Computed values

Br2Cs in C2/m by GW (G0W0 from r2SCAN) → calculated band gap 4.0 eV
BiAsO4 in I41/a, -1.5% biaxial strain in the (110) plane by LDA → calculated band gap 2.6 eV
CaSe2SnSr2Te2 in P2/m, [001]–[010] shear strain: +2.4% by HSE06 → calculated band gap 2.3 eV
HfSe3Te3Zr2 in P3m1, under 3 GPa pressure by r2SCAN+D3(BJ) → calculated band gap 0.0 eV
Y2S3 in C2/m by TASK → calculated band gap 2.9 eV [experiment: Y2S3 (monoclinic, P21/m): band gap = 2.58 eV]
CdHgSe2 in Cm by HSE06 → calculated band gap 0.6 eV
MgNiO2 in Pmmm, -4.5% uniaxial strain along [001], other dimensions held by PBEsol → calculated band gap 0.7 eV
CrTi4 in I4/m by PBEsol → calculated band gap 0.0 eV